{"formula": "MgPdCu2", "sg": "P4/mmm", "xc": "r2SCAN", "reflectance at 450 nm [%]": 56, "reflectance at 550 nm [%]": 63, "reflectance at 633 nm [%]": 72, "reflectance at 650 nm [%]": 73}
{"formula": "Sr2InRh3O8", "sg": "R3m", "xc": "r2SCAN", "effective mass of conduction electrons within the a–b plane [m0]": 1.1, "electron effective mass along c [m0]": 1.7}
{"formula": "Tl2VBr6", "sg": "C2/m", "xc": "r²SCAN+U+rVV10", "formation energy relative to the convex hull [meV per atom]": 17, "ρ [g/cc]": 5.94, "formation energy per atom including spin-orbit coupling [eV atom⁻¹]": -0.866}
{"formula": "KYCu2O4", "sg": "P4/mmm", "xc": "r²SCAN+U", "volume per atom [A^3/atom]": 13.0}
{"formula": "Ba2InGa2Sb4", "sg": "C2/m", "xc": "r²SCAN+rVV10", "volume-normalized absorption cross section of a small nanosphere in water (400–700 nm) [μm²/μm³]": 13, "volume-normalized absorption cross section of a small nanosphere in water (700–1350 nm) [μm²/μm³]": 6.2}
{"formula": "K2PuO4", "sg": "I4/mmm", "xc": "r²SCAN shifted to the HSE06 gap", "real part of the refractive index at 589 nm with the electric field perpendicular to c": 1.98, "real part of the refractive index for E ∥ c at 589 nm": 1.95}
{"formula": "TiMnSb", "sg": "P4/nmm", "xc": "r2SCAN", "single-crystal elastic constant C11 [GPa]": 131, "single-crystal elastic constant C12 [GPa]": 76.0, "single-crystal elastic constant C13 [GPa]": 50.3, "single-crystal elastic constant C33 [GPa]": 166, "single-crystal elastic constant C44 [GPa]": 32.8, "single-crystal elastic constant C66 [GPa]": 79.4}
{"formula": "LaMgNi10", "sg": "Pmmm", "xc": "r2SCAN", "average Bader charge of La [e]": 1.45, "average Bader charge of Mg [e]": 1.63, "average Bader charge of Ni [e]": -0.31}
{"formula": "KMgNpCl6", "sg": "P-31c", "xc": "r²SCAN+rVV10 shifted to the HSE06 gap", "static refractive index n(0)": 1.64, "high-frequency relative permittivity": 2.70, "refractive index n (λ = 589 nm)": 1.66, "long-wavelength refractive-index anisotropy": 0.040, "optical birefringence at 589 nm": 0.045, "Abbe value": 46}
{"formula": "Li3Pb2NpS6", "sg": "C2/m", "xc": "r2SCAN", "electric field gradient (EFG) V_zz at lead nuclei [×10²¹ V/m²]": 2.78, "η_Q(Pb)": 0.83}
{"formula": "Pd6CuGa5", "sg": "P2/m", "xc": "r2SCAN", "plasma frequency ω_p [eV]": 6.92, "Fermi velocity v_F (rms) [×10⁵ m/s]": 8.58, "ρ_0 × λ [×10⁻¹⁶ Ω m²]": 8.99, "lowest free-carrier plasma energy [eV]": 6.76, "plasma frequency along the direction where it is highest [eV]": 7.03, "product of bulk resistivity and mean free path (ρ_0λ) along the optimal axis [×10⁻¹⁶ Ω m²]": 8.65}
{"formula": "Ba4ZnN", "sg": "I41/a", "xc": "r2SCAN", "N local moment [μB]": 0.03}
{"formula": "NaEuMnH6", "sg": "F-43m", "xc": "HSE06", "theoretical direct band gap [eV]": 1.40}
{"formula": "SrIn12Bi6", "sg": "R-3", "xc": "r²SCAN+rVV10", "ρλ figure of merit along the worst transport axis [×10⁻¹⁶ Ω m²]": 22.2}
{"formula": "Y3Mn2Co7", "sg": "R-3m", "xc": "r2SCAN", "volume dependence of the magnetic moment, ∂ln m/∂ln V": 0.76, "inverse volume compressibility [GPa]": 118}
{"formula": "Nb6RhSn", "sg": "Pm-3", "xc": "r2SCAN", "unscreened Drude plasma frequency ħω_p [eV]": 3.20, "ħω of the lowest plasmon [eV]": 19.61, "plasmonic FOM (−Re ε/Im ε) at 633 nm": 0.27, "total solar absorptance of an opaque surface [%]": 32, "visible light transmittance of a 10 nm film [%]": 13, "⟨ε_2^inter⟩ (800–2500 nm)": 64}
{"formula": "CsPuCl14", "sg": "C2", "xc": "r²SCAN+rVV10", "volume per atom [A^3/atom]": 30.2}
{"formula": "MgNiCo5O12", "sg": "P1", "xc": "r²SCAN+U+rVV10", "m_e* [m0]": 20.00}
{"formula": "AgGaSiS4", "sg": "I-4", "xc": "r2SCAN", "bandgap pressure coefficient α_P [meV/GPa]": 95.4, "theoretical change in band gap per unit volumetric strain [eV]": -4.15, "theoretical direct-gap volume deformation potential a_V [eV]": -3.69, "inverse volume compressibility [GPa]": 43.5}
{"formula": "CaMg6Zn6", "sg": "P6/mmm", "xc": "r2SCAN", "Zn 3d orbital occupancy per atom": 10, "mean energy of the filled zinc 3d states measured from the Fermi level [eV]": -7.65}
{"formula": "GdRuRhGe2", "sg": "I-4m2", "xc": "HSE06", "theoretical bandgap [eV]": 0.00}
{"formula": "MgHf3Fe8", "sg": "R3m", "xc": "r2SCAN", "shear elastic modulus [GPa]": 80.3, "Young's modulus E [GPa]": 200, "lateral contraction ratio ν": 0.25, "ρ [g/cc]": 9.76, "inverse volume compressibility [GPa]": 133, "A_U": 0.25}
{"formula": "Tl2Tm2PaSe6", "sg": "C2/m", "xc": "r²SCAN+rVV10", "conduction-band density-of-states effective mass [m0]": 2.2, "effective density of states for electrons at T = 300 K [cm⁻³]": 8.2e+19, "CB1–CB2 separation within the CBM spin channel [eV]": 0.05, "separation between the spin-up and spin-down conduction band minima [eV]": 0.19, "density of states effective mass of holes [m0]": 15, "valence band effective density of states N_v at 300 K [cm⁻³]": 1.4e+21}
{"formula": "CuAs2F8", "sg": "C2/m", "xc": "r²SCAN+U+rVV10", "volume per atom [A^3/atom]": 15.0}